Computed values

HSE06 on r²SCAN+rVV10 geometries run on SnSe₂ monolayer supported on a polar α-In₂Se₃-like In₂Te₃ monolayer, cells: 2×2 on √3×√3, twist: 30°, polar layer: strained to match, dipole away from SnSe₂, sixfold side at the interface (remark: not checked against measurements) finished: energy of the SnSe₂ valence-band top with respect to the polar layer's valence-band top = -0.424 eV, valence band edge E_v of SnSe₂ referenced to the vacuum level beneath the polar layer = -5.541 eV, CBO (SnSe₂ CBM minus polar-layer CBM) = -0.154 eV, conduction-band minimum (CBM) energy of SnSe₂, with the vacuum level below the polar layer set to zero = -4.080 eV
ωB97M-V/SMD//B3LYP-D4 run on cleavage of the In–N bond by aqueous F⁻ in the In(OH)F(H₂O)-NHIn(OH)₂(H₂O) cluster model of InN, extra explicit waters: 3, etchant: 1 M, path: new group binds to the metal first (remark: this method missed its lab check; the change with temperature is unreliable; the metal has fewer neighbors than in many solids, so may react far more easily than its film; the metal may hold too few waters; ωB97M-V's barriers on metals are below measured ones; forms with a further bridge, which can be much lower, were left out) finished: decadic logarithm of the Eyring–Polanyi rate per bond in s⁻¹ at 80 °C with etchant at 1 mol dm⁻³ = 2.5
GGA-PBEsol run on isolated Ni atom on a WSe₂ monolayer under 3% in-plane biaxial tensile strain (remark: the same calculation in r2SCAN+rVV10 missed its lab check on barriers; the adatom is metastable, as it's lower once it enters or rearranges the surface) finished: surface migration energy by the hopping mechanism, easiest direction = 0.963 eV
r²SCAN run on amorphous Ga-Zn oxide (Ga:Zn = 1:5), Zn atom (bonded to 3 O; to 4 O without the defect; 2.55 Å from the defect) at an O vacancy (charge +2; the missing O was bonded to 4 Zn; nearest metals Zn at 2.1 Å, Zn at 2.6 Å, Zn at 2.7 Å, Zn at 2.8 Å and Zn at 3.4 Å) (remark: such values missed their lab check; a learned potential made the glass) finished: ⁶⁷Zn NMR quadrupolar coupling parameter C_Q = 48.1 MHz, η (EFG) = 0.44
PBEsol at r²SCAN's lattice run on GaN, (Mn_{Ga} + Li_{Ga}) complex, charge -2, Cs symmetry, local vibrational mode: the 3rd highest of 8, in a phonon gap (remark: its lab check passed, but had no case like this) finished: harmonic frequency ω = 499 1/cm
ωB97M-V//ωB97X-D3(BJ) run on the gas-phase dissociative ionization e⁻ + Me2S2 → SMe⁺ (rearranged) + SMe + 2 e⁻, parent molecule: dimethyl disulfide (remark: not checked against measurements) finished: thermochemical reaction threshold ΔE(0 K) = 10.59 eV
ωB97M-V/SMD//B3LYP-D4 run on fourth transition state in the aqueous cleavage of the Si-As bond of SiH2(OH)-AsH2 (a cluster model of arsenic-doped silicon) by HF with H3O⁺, 3 further explicit waters, etchant at 1 mol/L, its parts already together, associative path; at this point: Si-As breaks finished: WBI(Si–As_leaving) = 0.57, IAO-derived charge of the silicon center = 1.21 e, IAO charge q(As) of the leaving atom = 0.34 e
r²SCAN+rVV10 run on a-SrTiO₃, reaction Ti-O + HF → Ti-F + H-O of one molecule with one Ti-O bond, at one 1.8 Å bond picked as typical, with the attacked Ti bonded to 4 O, and the leaving O to 1 Ti and 4 Sr at angles of 83°, 86°, 106° and 120° to the bond (remark: this method missed its lab check on reaction energies; a learned potential made the glass; other bonds change too; the search is unsure in glasses with a metal; the molecule falls apart with no barrier; the attacked bond doesn't fully break) finished: ΔG of reaction at 25 °C, 1 bar per gas = -0.29 eV, ΔG of reaction at 400 °C, 1 bar per gas = 0.30 eV, ΔG of reaction at 900 °C, 1 bar per gas = 1.05 eV